Computed values

| crystal | space group | method | remark | highest zone-center phonon frequency [cm-1] | measured |
|---|---|---|---|---|---|
| MoO$_{3}$·H$_{2}$O | Cmc2$_{1}$ | r2SCAN+rVV10 | without LO-TO splitting | 3484 | - |
| B$_{5}$H$_{9}$La$_{4}$O$_{10}$ | C2 | HSE06 hybrid DFT | without LO-TO splitting | 3700 | - |
| zincblende CdSe | - | r2SCAN meta-GGA | without LO-TO splitting | 163 | zone-centre TO phonon = 169 cm⁻¹ (zincblende, 300 K) |
| CuNa$_{5}$O$_{2}$Te | P4/mmm | r2SCAN meta-GGA | without LO-TO splitting | 649 | - |
| F$_{6}$Na$_{2}$Ni | P321 | r2SCAN meta-GGA | without LO-TO splitting | 673 | - |
| I$_{2}$Na$_{5}$S$_{4}$Sb | Amm2 | r2SCAN+rVV10 | without LO-TO splitting | 383 | - |
| F$_{4}$NaY | P3 | r2SCAN+rVV10 | without LO-TO splitting | 456 | - |
| B$_{2}$KO$_{6}$Ta | Pmn2$_{1}$ | r2SCAN meta-GGA | without LO-TO splitting | 1519 | - |